Computed values

Compound, Symmetry, Functional, Result
Sr2MgCdAs2Se, No. 160, r2SCANh, theoretical minimum vertical gap between the valence and conduction bands 1.89 eV; theoretical energy gap including spin-orbit interaction 1.79 eV; crystal density 4.77 g/cm^3; energy relative to competing phases -3 meV atom⁻¹
La3O4(NO3), No. 2, hybrid DFT (HSE06), theoretical minimum vertical gap between the valence and conduction bands 3.11 eV
rubidium tetrathiomolybdate, No. 62, hybrid DFT (HSE06), theoretical minimum vertical gap between the valence and conduction bands 2.29 eV; theoretical energy gap including spin-orbit interaction 2.29 eV
InGaF4, P21/c, DFT (r2SCAN), theoretical minimum vertical gap between the valence and conduction bands 2.28 eV